When Ga3Se3S in R-3m is calculated with SevenNet-0 (machine-learned potential), the atomic volume is 22.5 Å^3/atom.
We ran DFT (PBEsol) on Pd<sub>3</sub>Pt<sub>3</sub>Si<sub>8</sub> in P2/m and found that its average DOS within approximately ±0.4 eV of the Fermi level is 0.332 states/eV per atom.
We ran r2SCAN meta-GGA on Sr<sub>3</sub>V<sub>2</sub>O<sub>8</sub> in C2 (remark: doubtful) and found that its hole effective mass (harmonic mean over directions) is 2.079 mₑ.
When Fe<sub>6</sub>Co<sub>2</sub>MnNi in I4mm (I4mm order with 57% unlike pairs) is calculated with MEAM (force field), the E − E(P4mm order, 0% unlike pairs) is -4.003 meV/atom.
When Sc<sub>6</sub>SnTe<sub>4</sub>S in C2/m is calculated with HSE06 hybrid DFT, the average DOS within approximately ±0.4 eV of the Fermi level is 0.439 states/eV per atom.
We ran DSH on 9R-ZnS and found that its theoretical direct gap E<sub>g</sub>,dir is 3.936 eV. In the lab, ZnS (zincblende, F-43m) shows a band gap of 3.7 eV (300 K).
When Hf4FeZn3 in P4/mmm (spins alternating (110) planes) is calculated with DFT (PBEsol), the magnetic moment per atom is 0.00 μ_B/atom.
When B<sub>4</sub>P<sub>3</sub>Bi in Amm2 is calculated with SevenNet-l3i5 (machine-learned potential), the ΔH<sub>f</sub> is 0.01 eV per atom.
When Hf<sub>2</sub>TiPd<sub>4</sub>P<sub>4</sub> in Pm (-1.5% uniaxial strain along [001]) is calculated with r2SCAN meta-GGA, the d<sub>max</sub> from Ti to its first coordination shell is 3.025 Å and the strain averaged over the two transverse directions is 0.521 %.
When La<sub>2</sub>Mo<sub>2</sub>C<sub>3</sub> in C2/m (+3% biaxial strain in the (100) plane, other dimensions held) is calculated with PBEsol+DMFT, the largest long-lived d-shell local moment in the paramagnetic state is 0.112 μB, the largest instantaneous d-electron local moment is 1.745 μB and the quasiparticle mass renormalization is 1.066.
We ran HSE06 hybrid DFT on CaCdMo<sub>2</sub>O<sub>8</sub> in I-4 (on the lattice of SrCaMo2O8) and found that its theoretical direct gap E<sub>g</sub>,dir is 4.130 eV and its median energy of optical excitations is 8.615 eV.
When Mo<sub>3</sub>Pd in Pm-3n is calculated with HSE06 hybrid DFT, the atomic volume is 15.1 Å^3/atom.
When MgIn<sub>2</sub>Se<sub>4</sub> in I422 (at 4 GPa) is calculated with r2SCAN meta-GGA, the median energy of optical excitations is 4.502 eV.
We ran r²SCAN+D3(BJ)-ATM+SOC on Cd<sub>3</sub>Be<sub>2</sub>Se<sub>4</sub>Te in Imm2 and found that its theoretical direct gap E<sub>g</sub>,dir is 1.173 eV.
We ran PET-OMAD-S (machine-learned potential) on Ru<sub>3</sub>Pt<sub>2</sub>Ag in Cm and found that its incompressibility is 250 GPa.
When BaVNiP<sub>2</sub> in I-4m2 is calculated with MACE-MPA-0 (machine-learned potential), the ΔH<sub>f</sub> is -0.88 eV per atom.